Calculated properties

With r²SCAN, we obtain for the β-TaLi$_{3}$O$_{4}$ (010) surface (C2/c, No. 15) (top layer Li$_{3}$O$_{3}$, then TaO, from the bulk band edges) an IP of 6.56 eV.

With r²SCAN, we obtain for the (001) surface of Ba2AgTeO6 (I4/m) (ending in half a plane of Ba over O, from the bulk band edges) an IP of 3.59 eV.

Calculations on the (001) face of NpI$_{3}$ (neptunium iodide) (Cmcm, No. 63) (top layer I, then NpI, I and I, from the bulk band edges) with r2SCAN+rVV10 yield an IP of 5.90 eV.

Calculations on the barite-type BeBaF$_{4}$ (100) surface (top layer Ba, then F, from the bulk band edges) with HSE06 yield an IP of 8.30 eV.